Simulation summary

* NiAl in Pm-3m, Ca migration by the vacancy mechanism, starting from Ca on Ni's site and a vacancy of Ni, whose lowest pair has Ca moved to Al's site: RPBE on r2SCAN geometries (remark: the same calculation in r2SCAN missed its lab check; may not be converged with the cell's size; an upper bound) activation energy of diffusion at a fixed vacancy concentration 2.25 eV
* RhSi in Pnma, Mo migration by the vacancy mechanism, on Rh's site, paired with a vacancy of Rh, axes b < a < c: r2SCAN meta-GGA (remark: this method missed its lab check; an upper bound) activation energy of diffusion at a fixed vacancy concentration 2.61 eV
* tantalum disilicide (TaSi₂) in P6₂22, Bi diffusion by exchange with a vacancy, substituting for Si, as a complex with a vacant Si site: RPBE on r2SCAN geometries (remark: the same calculation in r2SCAN missed its lab check) activation energy of diffusion at a fixed vacancy concentration 0.47 eV
* Ti2AlN in P63/mmc, Ge migration by the vacancy mechanism, on Al's site, paired with a vacancy of Al: PBEsol on r2SCAN geometries (remark: the same calculation in r2SCAN missed its lab check) activation energy of diffusion at a fixed vacancy concentration 0.61 eV